Calculated properties

1. trigonal YCoGa (P31m, no. 157), Al substituting for Ga, on 1 of 9 sublattice sites: PET-OMAD-S (machine-learned potential) substitutional energy 0.1 eV
2. rhombohedral YZrN$_2$(11-20) surface (R-3m, no. 166), 13.2 Å thin film: WC density of states within about 0.2 eV of the Fermi energy 0.318 states/eV per atom
3. Li3Si (Immm): PBEsol unit cell dimension a 4.334 angstrom, b-axis length 4.337 angstrom, c lattice constant 6.151 angstrom, calculated density 1.405 g cm⁻³, mean nearest-neighbour (NN) spacing 2.657 angstrom, Si–neighbour distance averaged over the 8 closest atoms 2.658 angstrom
4. HfPd2Cu (Pmmn), (100) surface, 4.5 Å film: PBEsol work function Φ 4.7 eV
5. HfSn3S4Se4 (Cm), sheet, 1 layer: r2SCAN+D3(BJ) cleavage energy E$_{cl}$ 0.3 J/m²
6. monoclinic Hg$_2$Mg$_7$ZnSe$_2$Te$_8$ (Cm, no. 8): HSE06 calculated band-gap energy 1.5 eV
7. monoclinic Mg$_2$Zn$_4$Se$_5$Te (Cm, no. 8): SCAN (remark: doubtful: it includes the strain energy of another functional's geometry) ΔE$_f$ -0.9 eV/atom
8. trigonal Ba$_3$MnSn$_2$O$_9$ (P-3m1, no. 164), neutral Sn vacancy, 30-atom simulation cell, with respect to the elemental phases: r2SCAN formation energy E$_f$ 9.2 eV
9. triclinic Zr$_2$Cu$_2$P$_3$ (P-1, no. 2), neutral native P interstitial, 28-atom simulation cell, with respect to the elemental phases: HSE06 (remark: doubtful: it includes the strain energy of another functional's geometry) formation energy E$_f$ 2.5 eV
10. orthorhombic Sb$_2$SeTe$_2$ (Pnma, no. 62), neutral Sb-on-Se antisite defect, 40 atoms/cell: r2SCAN highest spin magnetic moment among all atomic sites 0.280 μB
11. hexagonal Zr$_6$RhAl$_2$ (P-62m, no. 189), Si substituting for Al, on 1 of 6 sublattice sites: HSE06 density of states within about 0.4 eV of the Fermi energy 0.764 states/eV per atom
12. cubic Nb (Im-3m, no. 229), Mn on a lattice site, on 1 of 54 sublattice sites: r2SCAN unit cell dimension a 3.295 angstrom, ⟨d$_{NN}$⟩ (dopant site, 8-fold coordination) 2.755 angstrom, lattice volume change on a per-atom basis -0.804 %
13. tetragonal MgSc$_4$Ag$_5$(101) surface (P4/mmm, no. 123), 9.8 Å thin film: vdW-DF3-opt2 work function Φ 3.8 eV
14. monoclinic NiWO$_4$ (P2/c, no. 13), H substituting for O (next to 1 Ni and 2 W), with 12.5% hydrogen: PBEsol+DMFT (remark: not the ground state) highest long-lived on-site d-electron moment in the paramagnetic (PM) phase 1.816 μB, max. instantaneous d moment 1.879 μB
15. monoclinic PtIBrCl (C2, no. 5): B1WC calculated band-gap energy 1.5 eV
16. trigonal CoAu$_2$Cu$_3$Sn$_6$ (P3m1, no. 156), neutral Au vacancy (next to 1 Co, 1 Cu and 6 Sn), 36 atoms/cell: HSE06 density of states within about 0.4 eV of the Fermi energy 0.345 states/eV per atom
17. monoclinic W$_5$Cr (C2/m, no. 12): r2SCAN atomic volume 15 Å3/atom
18. orthorhombic Cu$_5$Zn$_6$ (Immm, no. 71), neutral Zn-on-Cu antisite defect (site 2 of 3), 33 atoms/cell: r2SCAN density of states within about 0.4 eV of the Fermi energy 0.267 states/eV per atom
19. Na2CdSiSe4 (I-4), (100) surface, 16.7 Å film: HSE06 calculated minimum direct band gap 2.979 eV
20. FeSi2 (Cmce): DD-RSH-CAM calculated width of the largest electronic gap close to E$_F$ 1.424 eV, calculated HOMO-LUMO energy gap ΔE$_{HL}$ 1.424 eV; vs measured: band gap 0.85 eV (orthorhombic β, 298 K, direct)
21. tetragonal CuGa$_4$Al (I4/mcm, no. 140), neutral Al vacancy, 24 atoms/cell: BEEF-vdW density of states within about 0.4 eV of the Fermi energy 0.300 states/eV per atom
22. cubic MgRhCuSn (F-43m, no. 216): HSE06 density of states within about 0.2 eV of the Fermi energy 0.317 states/eV per atom, average band velocity magnitude at E$_F$ 10.24 10⁵ m/s
23. tetragonal Lu$_2$Ni$_2$In(100) surface (P4/mbm, no. 127), 7.2 Å thin film: r2SCAN mean nearest-neighbour (NN) spacing 2.597 angstrom, extent of the slab's atomic coordinates along the surface normal 5.929 angstrom, minimum atomic pair distance r$_{min}$ 2.499 angstrom
24. Pu2ZnGa3 (R-3m): PET-OMat-S (machine-learned potential) atomic volume 19 Å3/atom